Calculated properties

Crystal  Space group  Case  Method  Remark  Result
GaP  F-43m  As on Ga's site at the P core of the 30° Shockley partial, Burgers vector 1/6⟨112⟩, line along ⟨110⟩, glide plane (111), core structure: glide set, with its core atoms paired along the line, one defect per 15.4 Å of line  r2SCAN  not checked against measurements  charge transition level ε(+2/+1) in the bulk, relative to the VBM 0.43 eV; charge transition level ε(+1/0) in the bulk, relative to the VBM 0.87 eV
SiC  P6_3mc  substitutional Ga on the Si site at the C core of the basal 90° Shockley partial dislocation, 4H polytype, Burgers vector 1/3⟨1-100⟩, line along ⟨11-20⟩, glide plane (0001), core structure: glide set, with the single-period reconstruction, one defect per 12.3 Å of line  r2SCAN  not checked against measurements  charge transition level ε(0/-1) in the bulk, relative to the VBM 0.13 eV
Si  Fd-3m  interstitial hafnium atom at the Frank partial dislocation bounding an extrinsic stacking fault, Burgers vector 1/3⟨111⟩, line along ⟨110⟩, fault plane (111), core structure: 5/7 ring, with every atom fourfold, one defect per 15.4 Å of line  HSE06 on r2SCAN geometries  not checked against measurements  charge transition level ε(0/-1) in the bulk, relative to the VBM 1.10 eV
AlSb  F-43m  Au on Al's site at the Sb core of the 30° Shockley partial, Burgers vector 1/6⟨112⟩, line along ⟨110⟩, glide plane (111), core structure: glide set, with its core atoms paired along the line, one defect per 17.5 Å of line  r2SCAN  not checked against measurements  charge transition level ε(+1/0) in the bulk, relative to the VBM 0.03 eV; charge transition level ε(0/-1) in the bulk, relative to the VBM 0.32 eV; charge transition level ε(-1/-2) in the bulk, relative to the VBM 0.65 eV